Calculated properties

crystal & space group & functional & volume [Å³ per atom] \\
\hline
Ac$_2$ZnCrO$_6$ & P4/mmm & r²SCAN+U & 12.4 \\
Pb$_2$Mn(BO$_3$)$_2$ & C2/m & r²SCAN+U & 12.3 \\
Rb$_3$GaBi$_2$ & Ibam & r²SCAN+rVV10 & 43.0 \\
KW$_2$O$_2$Br$_6$ & Immm & r²SCAN+U+rVV10 & 25.2 \\
Hf$_2$AgZn & P4mm & DFT (r2SCAN) & 18.8 \\
Pd$_2$ZnAl$_4$ & P4/mmm & DFT (r2SCAN) & 15.5 \\
Ca$_2$ScPt$_2$ & C2/c & DFT (r2SCAN) & 24.1 \\
Ca2Ir4ZnGe3 & P-4m2 & DFT (r2SCAN) & 17.8 \\
Ba$_2$GaBi$_4$ & I4/mmm & r²SCAN+rVV10 & 35.4 \\
Th$_4$NpS$_{10}$ & I4/m & DFT (r2SCAN) & 24.4 \\
Y$_3$Ni$_3$Ga$_8$ & Cm & DFT (r2SCAN) & 17.2 \\
ZrCo$_2$Ni & Cmcm & DFT (r2SCAN) & 13.3 \\
Ba$_2$CuAmO$_6$ & I4/m & r²SCAN+U & 14.5 \\
CeCu2Al3 & P6/mmm & DFT (r2SCAN) & 17.2 \\
KTiVF6 & C2/c & r²SCAN+U & 16.1 \\
La$_3$InAl$_8$ & R3m & DFT (r2SCAN) & 21.9 \\
Rb$_3$Nd$_2$SmO$_6$ & C2/m & DFT (r2SCAN) & 18.6 \\
AuSn$_2$Bi & R3m & r²SCAN+rVV10 & 26.9 \\
La$_2$CF & R-3m & DFT (r2SCAN) & 19.6 \\
Ca$_3$Ag$_8$Zn & R3m & DFT (r2SCAN) & 21.0 \\
AgCuSbS4 & Imma & DFT (r2SCAN) & 20.7 \\
K$_3$Dy$_3$PaS$_8$ & R-3m & r²SCAN+rVV10 & 27.3 \\
Mg$_5$InSn$_3$ & P6$_3$/mcm & DFT (r2SCAN) & 23.2 \\
GeRuTe & P2$_1$/c & DFT (r2SCAN) & 19.4 \\